Simulation summary

crystal & symmetry & functional & result \\
\hline
ZrVAt6 & P-31m & r²SCAN+rVV10 shifted to the HSE06 gap & refractive index for 589 nm light polarised normal to the c axis 2.73; n (E ∥ c, λ = 589 nm) 5.16 \\
KNiAsO₄ & No. 148 & r²SCAN+U & electron mass m* in the basal (ab) plane 0.44 m0; electron effective mass along [001] 0.56 m0 \\
Cs2KMg2H7 & I4/mmm & HSE06 & theoretical band-gap energy 4.22 eV \\
C₁₁H₁₄ClN₃O₃S & No. 2 & r²SCAN+rVV10 & number of 2p electrons per nitrogen atom in filled states 3.3; band center ε_2p − E_VBM of occupied N states -6.09 eV; number of 3p electrons per sulfur atom in filled states 3.7; band center ε_3p − E_VBM of occupied S states -3.62 eV; number of 3p electrons per chlorine atom in filled states 5.7; band center ε_3p − E_VBM of occupied Cl states -1.43 eV \\
La6PtAg5 & Cmmm & r2SCAN & ρλ figure of merit along the worst transport axis 19.9 ×10⁻¹⁶ Ω m² \\
Y₂ZnTiO₆ & No. 146 & r2SCAN & absolute value of the nuclear quadrupole coupling constant of titanium 10.6 MHz; position of the highest-frequency peak in the titanium NQR spectrum 2.26 MHz \\
Mg₅Al₂Sb₆ & No. 55 & r²SCAN+rVV10 & first-neighbor distance r(Al–Sb) 2.66 angstrom; first-neighbor distance r(Mg–Sb) 2.85 angstrom \\
Ag₂SeBr₈ & No. 2 & r²SCAN+rVV10 shifted to the HSE06 gap & long-wavelength refractive index 2.69; ion-clamped dielectric constant 7.24; refractive index at 589 nm 3.69; birefringence Δn at long wavelengths 0.722; birefringence value (Δn) at λ = 589 nm 2.221; photon energy at which the direct absorption coefficient reaches 1 μm⁻¹ 1.93 eV \\
MnRhIr₂ & No. 123 & r2SCAN & plasma energy 5.27 eV; √⟨v_F²⟩ 4.00 ×10⁵ m/s; ρ_0 × λ 7.68 ×10⁻¹⁶ Ω m²; smallest principal plasma frequency 5.03 eV; maximum Drude plasma frequency 5.73 eV; electrical resistivity times electron mean free path (ρ·λ) for transport along the best axis 6.83 ×10⁻¹⁶ Ω m² \\
Li₂(NH₃BH₃)(BH₄)₂ & No. 62 & r2SCAN & electron effective mass for density of states calculations 3.6 m0; electron effective density of states (Nc) at 300 K 1.7e+20 cm^-3; gap to the next-higher conduction band 0.00 eV; m_h* 3.4 m0; valence-band density-of-states effective mass 6.4 m0; effective valence band density of states (300 K) 4.1e+20 cm^-3 \\
Cu₄Au₃Ga & No. 71 & r2SCAN & main component V_zz of the EFG tensor at Ga 2.19 ×10²¹ V/m²; asymmetry parameter of the electric field gradient at Ga 0.43; absolute value of the nuclear quadrupole coupling constant of gallium 9.07 MHz; position of the highest-frequency peak in the gallium NQR spectrum 4.68 MHz \\
CaTiSi₂O₇ & No. 5 & r2SCAN & elastic tensor component C44 67.7 GPa; elastic tensor component C55 99.1 GPa; elastic tensor component C66 60.6 GPa; elastic tensor component C15 -1.6 GPa; elastic tensor component C25 39.9 GPa; elastic tensor component C35 21.1 GPa \\
ZrIr₄Zn₂Sn & No. 123 & r2SCAN & density of states at the Fermi energy 0.25 per eV per atom \\
Na₂Mn(NH₂)₄ & No. 14 & r2SCAN & main component V_zz of the EFG tensor at Mn -3.95 ×10²¹ V/m²; asymmetry parameter of the electric field gradient at Mn 0.62; absolute value of the nuclear quadrupole coupling constant of manganese 31.6 MHz; position of the highest-frequency peak in the manganese NQR spectrum 8.89 MHz \\
Ca₆Mg₅Ga & No. 71 & r2SCAN & interband ε_2 at 3 eV 5.6; interband ε_2 at 5 eV 2.0 \\
Sc₆IrP₂ & No. 189 & r2SCAN & rigidity modulus 45.4 GPa; Young modulus 118 GPa; transverse contraction ratio 0.30; D_calc 4.99 g/cm^3; hydrostatic bulk modulus 97.2 GPa; A^U 0.49 \\
HfTi2N3 & Immm & r2SCAN & mean Bader basin volume V_Bader of Hf 10.3 Å3; mean Bader basin volume V_Bader of Ti 8.1 Å3; mean Bader basin volume V_Bader of N 11.7 Å3 \\
VNi5In & P4/mmm & r2SCAN & main component V_zz of the EFG tensor at V -1.04 ×10²¹ V/m²; asymmetry parameter of the electric field gradient at V 0.00; absolute value of the nuclear quadrupole coupling constant of vanadium 1.30 MHz; position of the highest-frequency peak in the vanadium NQR spectrum 0.279 MHz; main component V_zz of the EFG tensor at In -13.8 ×10²¹ V/m²; asymmetry parameter of the electric field gradient at In 0.00 \\
Sr₂Au₃AlGe₄ & No. 115 & r2SCAN & E_f -0.51 eV per atom \\
Cs₃CeBi₂Se₆ & No. 12 & r²SCAN+rVV10 shifted to the HSE06 gap & refractive index at 589 nm normal to the ab plane 2.43; index of refraction for b-polarized light (589 nm) 2.61; refractive index along the a axis at 589 nm 2.61 \\
ScBi2 & I4/mmm & r²SCAN+rVV10 & absolute value of the nuclear quadrupole coupling constant of bismuth 483 MHz; position of the highest-frequency peak in the bismuth NQR spectrum 80.5 MHz \\
SrCu(OH)4·H2O & P2/c & r2SCAN & rigidity modulus 18.9 GPa; Young modulus 49.3 GPa; transverse contraction ratio 0.31; D_calc 3.13 g/cm^3; hydrostatic bulk modulus 40.9 GPa; A^U 0.78 \\
VSe₄Br & No. 15 & r²SCAN+rVV10 & mean Bader charge on vanadium atoms 1.36 e; mean Bader charge on selenium atoms -0.22 e; mean Bader charge on bromine atoms -0.46 e \\
Ti₆In₂C & No. 225 & r2SCAN & site-resolved magnetic moment (Ti) 0.52 Bohr magnetons; site-resolved magnetic moment (In) -0.04 Bohr magnetons; site-resolved magnetic moment (C) -0.07 Bohr magnetons \\
Sr₂InRuO₆ & No. 12 & r2SCAN & electron effective mass for density of states calculations 3.5 m0; electron effective density of states (Nc) at 300 K 1.7e+20 cm^-3; energy difference from the first conduction band to the next with the same spin 0.10 eV; m_h* 2.6 m0; valence-band density-of-states effective mass 2.5 m0; effective valence band density of states (300 K) 1e+20 cm^-3 \\
Y₂Au₃Zn₄Al & No. 115 & r2SCAN & number of 3p electrons per aluminum atom in filled states 2.9; occupied Al 3p band center relative to the Fermi level -3.24 eV \\
HfAu₃ & No. 139 & r2SCAN & unscreened Drude plasma energy 5.64 eV; smallest principal Drude plasma energy ħω_p 4.76 eV; ħω of the lowest plasmon 12.06 eV; localized surface plasmon resonance quality factor −ε_1/ε_2 at 633 nm 0.23; total solar absorptance of an opaque surface 40 %; daylight transmittance of a 10 nm film 36 % \\
SrLa₂Te₄ & No. 122 & r²SCAN+rVV10 & absolute value of the nuclear quadrupole coupling constant of lanthanum 25.4 MHz; position of the highest-frequency peak in the lanthanum NQR spectrum 5.33 MHz; main component V_zz of the EFG tensor at Te -4.50 ×10²¹ V/m²; asymmetry parameter of the electric field gradient at Te 0.68 \\
CoNi₂CuN & No. 123 & r2SCAN & μ_0M 0.53 T; Fermi-level spin polarization -55 % \\
monoclinic Rb₂KYF₆ & - & r2SCAN & rate of change of the band gap with pressure 138 meV/GPa; theoretical band gap volume deformation potential -4.73 eV; theoretical direct-gap volume deformation potential a_V -4.85 eV; hydrostatic bulk modulus 34.4 GPa \\
SrNi₂B₂ & No. 63 & r2SCAN & volume-normalised absorption cross-section of a small spherical particle in water over 400–700 nm 13 μm²/μm³; volume-normalised absorption cross-section of a small spherical particle in water over 700–1350 nm 8.4 μm²/μm³ \\
weberite-type Ag2NiCrF7 & Imma & r²SCAN+U & rigidity modulus 30.2 GPa; Young modulus 81.2 GPa; transverse contraction ratio 0.35; D_calc 5.32 g/cm^3; hydrostatic bulk modulus 86.9 GPa; A^U 0.31 \\